Simulation summary

| Formula | Case | Method | Remark | Shortest bond length Ir-Ir [Å] | Longest bond length Ir-Ir [Å] | Bond length Ir-Ti (to the adsorbate) [Å] | Bond length Ir-I (to the adsorbate) [Å] |
|---|---|---|---|---|---|---|---|
| uncovered (111) face of iridium | surface Ir atom (bonded to 9 Ir, and to Ti and I of the adsorbate; 0.1 Å above the adsorbate-free surface's top heavy atom; one of 3 alike) beside intact adsorbed TiI4, at a coverage of 0.98/nm² | r2SCAN+rVV10 | partly dissociated, with a bond stretched by over 18%; at best metastable, as a reacted form is lower | 2.69 | 2.79 | 2.56 | 2.76 |